Computed values

Calculations on Mo at the Ga position in monoclinic Ga2O3 (charge +2, spin 1/2, on the Ga site with 6 O at a mean 2.00 Å, about Cs symmetry, nucleus: O with 1 Mo at 1.91 Å and 2 Ga at 1.93 Å, 1.91 Å from the atom with the most spin) with HSE06 yield a net p spin on the atom (in its PAW sphere) of -0.018 electrons. Calculations on La on Al's site next to interstitial Cu in α-Al2O3 (R-3c) (charge +3, spin 1, about C1 symmetry, nucleus: O with 1 Cu at 1.87 Å, 3 Al at 1.89 to 2.11 Å and 1 La at 2.53 Å, 1.87 Å from the atom with the most spin) with HSE06 yield a net p spin on the atom (in its PAW sphere) of 0.165 electrons. Calculations on a complex of Lu at the Hf position and Sc at the Hf position in monoclinic HfO2 (P2_1/c, monoclinic) (charge -1, spin 1/2, about C1 symmetry, nucleus: O with 2 Hf at 2.00 to 2.09 Å and 1 Lu at 2.14 Å, 2.88 Å from the atom with the most spin) with HSE06 (remark: this charge is never the stable one) yield a net p spin on the atom (in its PAW sphere) of 0.018 electrons. With HSE06, we obtain for a complex of Sc at the Al position and a H interstitial defect in wurtzite AlN (P6_3mc, hexagonal) (charge 0, spin 1/2, about Cs symmetry, nucleus: N with 3 Al at 1.87 to 1.88 Å, 1 Sc at 2.11 Å and 1 H at 2.15 Å, 2.15 Å from the atom with the most spin) (remark: this charge is never the stable one) a net p spin on the atom (in its PAW sphere) of 0.046 electrons.